Simulation summary

Compound, System, Functional, Remark, Result
free-standing (101) slab of tetragonal (P42/nmc) ZrO2 with 5 cation layers, "Miller indices referred to a 3.6 × 3.6 × 5.2 Å cell, clean surface", LDA on r2SCAN+rVV10 geometries, not checked against measurements, surface energy σ (mean of both faces) 1.41 J m⁻²; ΔE vs. bulk monoclinic (P21/c) 455.2 meV per cation; energy of the uncleaved crystal above the bulk monoclinic phase (space group P21/c) 54.7 meV per cation; abs(E_vac(top face) − E_vac(bottom face)) 0.00 eV
unsupported 8-cation-layer (011) slab cleaved from ferroelectric o-HfO2 (Pca21), "polarization along the c axis, (1×2) surface cell, 1 O²⁻ added to the positive side and 1 removed from the negative side per 74 Å²", r2SCAN on r2SCAN+rVV10 geometries, not checked against measurements, surface energy σ (mean of both faces) 1.73 J m⁻²; ΔE vs. bulk monoclinic (P21/c) 563.3 meV per cation; energy of the uncleaved crystal above the bulk monoclinic phase (space group P21/c) 61.7 meV per cation; vacuum level (VL) offset of the +P face with respect to the −P face -0.23 eV
unsupported (111) nanosheet comprising 3 cationic layers of orthorhombic Pbcn-Hf0.5Zr0.5O2, "clean slab, Hf and Zr on alternating planes, indexed to a 4.9 × 5.7 × 5.2 Å bulk cell", one-shot HSE06 on r2SCAN+rVV10 orbitals and geometries, not checked against measurements; it may have no barrier to the lower form; only metastable, surface energy σ (mean of both faces) 1.28 J m⁻²; ΔE vs. bulk monoclinic (P21/c) 725.1 meV per cation